Calculations on CO adsorbed on Rh(100) (1.16 nm² cell) with r2SCAN+rVV10//rev-vdW-DF2 yield an average chemisorption or physisorption energy per adsorbate at 0.9 per nm², negative if bound of -2.33 eV, an average chemisorption or physisorption energy per adsorbate at 3.4 per nm², negative if bound of -2.34 eV, an average chemisorption or physisorption energy per adsorbate at 5.2 per nm², negative if bound of -2.33 eV, an average chemisorption or physisorption energy per adsorbate at 6.9 per nm², negative if bound of -2.32 eV, an average chemisorption or physisorption energy per adsorbate at 8.6 per nm², negative if bound of -2.27 eV and an average chemisorption or physisorption energy per adsorbate at 10.3 per nm², negative if bound of -2.24 eV.